Computed values

[DFT-r2SCAN] tetragonal Ru2CuZn9 (P4/mmm): lattice constant a = 3.737 Å, lattice constant c = 11.46 Å
[DFT-PBEsol] Ba2Nb2O7 (P21), Na substituting for Ba (12-fold site), 1 in 8 (remark: doubtful: it relaxed to a cell whose proportions differ from the given one's by over 8%): calculated widest gap near the Fermi level = 2.757 eV, calculated gap between filled and empty levels = 0.000 eV